[DD-PBE0 on HSE06 geometries] beta-Ga2O3 [C2/m], vanadium (V, which isn't a vacancy) on Ga's site, charge +1, spin 1/2, on the Ga site with 6 O at a mean 2.00 Å, about Cs symmetry, nucleus: V with 6 O at 1.87 to 2.07 Å, part of the defect and with the most spin (remark: transition-metal guests' couplings missed their lab check; the orbital term is left out, and may be large): Fermi contact contribution to the ⁵¹V hyperfine coupling = -114 MHz, vanadium-51 axial hyperfine parameter b (with A∥ = a + 2b) = -110 MHz
[HSE06 on r2SCAN geometries] a-InGaZnO (In:Ga:Zn = 3:2:1), In atom (bonded to 6 O; 3.45 Å from the defect) at an O vacancy holding two H (charge 0; as two H on metals; the missing O was bonded to 1 In and 2 Ga; nearest metals Ga at 2.1 Å, In at 2.1 Å, Ga at 2.4 Å, Ga at 3.2 Å and In at 3.7 Å) (remark: such values missed their lab check, which had only other elements; a learned potential made the glass): ¹¹⁵In NMR quadrupolar coupling parameter C_Q = 315 MHz
[r2SCAN ΔSCF on r2SCAN+rVV10 geometries] (-111) face of monoclinic-phase HfO2 hydroxylated to 2.3 terminal and 2.3 bridging OH nm⁻² with 2.3 coadsorbed H2O nm⁻², C atom (in C8H26N4Zr; bonded to 3 H and N; one of 8 alike) of reacted Zr(NMe2)4 (turned into C8H26N4Zr (with H2 from the slab, on O)), adsorbate coverage of 0.76 per nm² (remark: not checked against measurements; other products may be lower): shift in C 1s binding energy from C bonded to 3 H and N in gas-phase Zr(NMe2)4 (mean over 8 atoms) = 0.21 eV, initial-state part of the C 1s shift (relative to C bonded to 3 H and N in gaseous Zr(NMe2)4, a mean over 8 such atoms) = 1.16 eV, final-state contribution to the C 1s core-level binding-energy shift relative to C bonded to 3 H and N in gas-phase Zr(NMe2)4, averaged over 8 such atoms = -0.95 eV
[DFT (LDA)] polar o-HfO2 with 6.25% of the cations replaced by Gd and 1.56% of the O sites left vacant as compensation, Hf30Gd2O63 SQS (one configuration), (111) film strained biaxially by -1%, collective polarization reversal, anions crossing the cation planes, Pbcm-mediated (remark: the same calculation in r2SCAN+rVV10 missed its lab check; real films switch at far lower fields): Ec (intrinsic, max. path slope, forward) = 18.6 MV/cm, ideal coercive field from the steepest point of the switching energy profile, backward = 18.2 MV/cm
[r2SCAN-D4//ωB97X-D3(BJ)] the gas-phase protolysis SiHBr3 + H2 → SiH2Br2 + HBr: molar reaction enthalpy ΔrH at T = 298 K = 78.8 kJ/mol
[HSE06 on r2SCAN+rVV10 geometries] 4-cation-layer (0001) free-standing slab of La2O3 in the hexagonal P-3m1 phase, Miller-indexed on a 3.9 × 3.9 × 6.1 Å cell, 2×2 surface supercell, 1 × (1 O → 2 F) on each face per 53 Å² cell (remark: not checked against measurements; it may have no barrier to the lower form; only metastable): surface energy (mean of both faces, relative to the crystal and free HF and H2O at 0 K) = 0.06 J/m², energy relative to the bulk hexagonal (P-3m1) phase and free HF and H2O at 0 K = 24.5 meV per cation, substitution energy per O replaced with 2 F, relative to the clean slab, with HF as reactant and H2O as by-product (negative if exothermic) = -2.221 eV, magnitude of the vacuum-level step across the film = 0.07 eV, change in ionization potential relative to the bare film (from the bulk VBM, averaged over both surfaces) = 0.06 eV
[DFT (r2SCAN)] C-type Y2O3, Ca_Y–N_O pair, charge +3, C1 symmetry, local vibrational mode: the highest of 3 (remark: its lab check passed, but had no case like this): harmonic wavenumber shift Δν for ¹⁵N-for-¹⁴N substitution at the defect's nitrogen atom = -21.4 cm^-1
[DFT-PBEsol] Co grain-boundary diffusion in the (11-23)[1-100] symmetric tilt GB of HCP Ru (remark: the same calculation in r2SCAN missed its lab check; may depend on the cell's width): diffusion activation energy along [11-2-2], including any defect formation = 2.62 eV, activation energy in the easiest direction minus the bulk value = -3.47 eV, activation energy in the easiest direction minus the bulk value, plus the segregation energy = -3.72 eV